DFT results

[TASK] SiC2N4 (Pn-3m), +1.2% biaxial strain in the (111) plane: strong-absorption edge at α = 10 × 10⁴ cm⁻¹ = 5.666 eV, reflectance R at λ = 589 nm = 5.274 %, RI at 589 nm = 1.596, extinction coefficient k at 589 nm = 0.000, RI at 193 nm = 1.941, extinction coefficient k at 193 nm = 1.481
[HSE06] K2LiAgBr2Cl2 (Pmm2): strong-absorption edge at α = 10 × 10⁴ cm⁻¹ = 5.317 eV, reflectance R at λ = 589 nm = 7.722 %, RI at 589 nm = 1.770, extinction coefficient k at 589 nm = 0.000, RI at 193 nm = 2.105, extinction coefficient k at 193 nm = 0.247
[SOGGA11-X] HgCd7S6Se2 (P3m1): strong-absorption edge at α = 10 × 10⁴ cm⁻¹ = 3.919 eV, reflectance R at λ = 589 nm = 14.29 %, RI at 589 nm = 2.216, extinction coefficient k at 589 nm = 0.000, RI at 193 nm = 2.587, extinction coefficient k at 193 nm = 0.892
[PBEsol] gold aluminum titanium selenide (AuAlTiSe4) (I-4): strong-absorption edge at α = 10 × 10⁴ cm⁻¹ = 1.299 eV, reflectance R at λ = 589 nm = 38.37 %, RI at 589 nm = 3.296, extinction coefficient k at 589 nm = 1.714, RI at 193 nm = 1.932, extinction coefficient k at 193 nm = 1.535
[PBEsol] double perovskite Sr2AlTaO6, +0.5% biaxial strain in the (110) plane: strong-absorption edge at α = 10 × 10⁴ cm⁻¹ = 4.345 eV, reflectance R at λ = 589 nm = 14.88 %, RI at 589 nm = 2.256, extinction coefficient k at 589 nm = 0.000, RI at 193 nm = 2.002, extinction coefficient k at 193 nm = 0.659
[r2SCAN+D3(BJ)] trigonal Se (remark: doubtful: it relaxed to a cell whose proportions differ from the given one's by over 8%): strong-absorption edge at α = 10 × 10⁴ cm⁻¹ = 1.629 eV, reflectance R at λ = 589 nm = 34.57 %, RI at 589 nm = 3.758, extinction coefficient k at 589 nm = 0.581, RI at 193 nm = 1.670, extinction coefficient k at 193 nm = 1.159; vs measured: refractive index 2.737 (trigonal, class 32, single crystal, at 1150 nm, in the basal plane)
[rev-vdW-DF2] scandium niobium fluoride (ScNbF8) (Amm2): strong-absorption edge at α = 10 × 10⁴ cm⁻¹ = 4.986 eV, reflectance R at λ = 589 nm = 8.132 %, RI at 589 nm = 1.798, extinction coefficient k at 589 nm = 0.000, RI at 193 nm = 2.458, extinction coefficient k at 193 nm = 1.058
[HSE06] KAsN2 (Fd-3m): strong-absorption edge at α = 10 × 10⁴ cm⁻¹ = 4.153 eV, reflectance R at λ = 589 nm = 11.87 %, RI at 589 nm = 2.051, extinction coefficient k at 589 nm = 0.003, RI at 193 nm = 2.239, extinction coefficient k at 193 nm = 0.634